We ran DFT-PBEsol on a single B adatom on W(211) and found that its distance to the nearest W atom (at its lowest site) is 2.17 Å, its height above the clean surface's outermost atom (at its lowest site) is 0.57 Å, its Bader charge (at its lowest site) is -0.73 e and its magnitude of its Hirshfeld spin moment (at its lowest site) is 0.00 μB.

When a single Al adatom at an A step (with a square microfacet), with W in every second site of its edge, of Al(111) is calculated with DFT-PBEsol (remark: the adatom is metastable, as it's lower once it enters or rearranges the surface; probably depends on the cell's size; the added element's arrangement is assumed), the distance to the nearest W atom (at the step's foot) is 2.63 Å, the Bader charge (at the step's foot) is 0.30 e and the magnitude of its Hirshfeld spin moment (at the step's foot) is 0.00 μB.

When a single Co atom adsorbed on a pseudomorphic W bilayer on Mo(110) is calculated with r²SCAN+rVV10 (remark: functionals disagree on its spin; the added element's arrangement is assumed), the distance to the nearest W atom (at its lowest site) is 2.39 Å, the height above the clean surface's outermost atom (at its lowest site) is 1.78 Å, the Bader charge (at its lowest site) is -0.24 e and the magnitude of its Hirshfeld spin moment (at its lowest site) is 1.89 μB.

We ran r²SCAN+rVV10 on an isolated Au adatom on the clean, W-terminated WC(0001) surface and found that its distance to the nearest W atom (at the easiest hop's saddle) is 2.63 Å, its height above the clean surface's outermost atom (at the easiest hop's saddle) is 2.16 Å, its Bader charge (at the easiest hop's saddle) is -0.51 e and its magnitude of its Hirshfeld spin moment (at the easiest hop's saddle) is 0.00 μB.